At the r2SCAN level, an O atom (bonded to 2 In and 1 Ga at 1.97 to 2.10 Å) in amorphous phase of InGaZnO4 (3 K/ps quench) (melt-quench model no. 3, without defects) (remark: such values missed their lab check; a learned potential made the glass) shows a ¹⁷O quadrupolar coupling constant C_Q of 4.43 MHz and a quadrupolar asymmetry parameter η_Q of 0.12.

At the PBE0-D3(BJ) on r²SCAN+rVV10 geometries level, the reaction Si-C + H2O → Si-OH + H-C of one molecule with one Si-C bond in hydrogenated amorphous SiCN with 21 atomic percent hydrogen (simulated as Si46N32C26H28) (typical-bond average, N = 3) (remark: barely checked against measurements; the glass is a bond-switching model; this glass's gap and easiest reactions may be those of defects; probably about 0.2 eV too low, to judge by coupled cluster on molecules; many such bonds gave no path; at some sites it includes the molecule's move from another atom, where it may react more easily) shows an activation energy E_a from the lowest-energy pre-reaction state at the bond of 1.41 eV.